| compound | symmetry | theory | CIE 1976 lightness | CIELAB a* (+ red, − green) | yellowness (b*) | C* (CIELAB color) |
|---|---|---|---|---|---|---|
| AuNb2Te4 | C2/m | r2SCAN+rVV10 | 72 | 1 | -4 | 4 |